{"formula": "KMg4Sb3", "sg": "P4/mmm", "xc": "r2SCAN", "r2SCAN Eg w/o SOC [eV]": 1.00}
{"formula": "triclinic C17H12F4O", "sg": "P-1", "xc": "HSE06", "theoretical min. direct gap [eV]": 3.52, "theoretical fundamental gap including spin–orbit effects [eV]": 3.47}
{"formula": "cubic NaBa2AmO6", "sg": "Fm-3m", "xc": "r2SCAN", "5p-projected electron count per Ba site in the occupied bands": 5.9, "barycentre of the filled part of the Ba 5p band referenced to the valence band edge Ev [eV]": -11.57, "6d-projected electron count per Am site in the occupied bands": 1.7, "barycentre of the filled part of the Am 6d band referenced to the valence band edge Ev [eV]": -3.77, "5f-projected electron count per Am site in the occupied bands": 5.9, "barycentre of the filled part of the Am 5f band referenced to the valence band edge Ev [eV]": -1.74}
{"formula": "triclinic La3SnO", "sg": "P-1", "xc": "r²SCAN+rVV10", "distance between the nearest lanthanum and oxygen atoms [Å]": 2.29, "distance between the nearest lanthanum and tin atoms [Å]": 3.29}
{"formula": "triclinic C7H13O8N", "sg": "P1", "xc": "HSE06", "theoretical bandgap [eV]": 6.41}
{"formula": "orthorhombic La4Au3In", "sg": "Pmm2", "xc": "r2SCAN", "5s-projected electron count per In site in the occupied bands": 1.2, "centroid of the occupied In 5s PDOS (EF = 0) [eV]": -5.41, "5p-projected electron count per In site in the occupied bands": 2.2, "centroid of the occupied In 5p PDOS (EF = 0) [eV]": -1.49}
{"formula": "monoclinic MnB2I8", "sg": "C2/m", "xc": "r²SCAN+U+rVV10 shifted to the HSE06 gap", "direct-transition absorption onset at α = 1 × 10⁴ cm⁻¹ [eV]": 3.49, "theoretical energy difference ΔE (absorption onset minus band gap) [eV]": 0.37, "direct-transition absorption onset at α = 10 × 10⁴ cm⁻¹ [eV]": 4.12, "α_direct at λ = 589 nm [per μm]": 0.00, "ideal solar cell efficiency η (thickness L = 0.5 μm, direct absorption) [%]": 1.2}
{"formula": "cubic Y4CrGa12", "sg": "Im-3m", "xc": "r2SCAN", "maximum spin moment within an atomic sphere [Bohr magnetons]": 3.19}
{"formula": "hexagonal SrPtP", "sg": "P-6m2", "xc": "r2SCAN", "DOS at EF with SOC [per eV per atom]": 0.44}
{"formula": "monoclinic Ba2UNpO6", "sg": "C2/m", "xc": "r²SCAN+U", "maximum spin moment within an atomic sphere [Bohr magnetons]": 2.61}
{"formula": "trigonal KP3O8", "sg": "P-3", "xc": "r2SCAN", "CBM effective mass [m_e]": 0.64}
{"formula": "tetragonal ordered Cs0.5Rb0.5EuSb", "sg": "P4mm", "xc": "r²SCAN+rVV10", "E_f [eV/atom]": -0.94}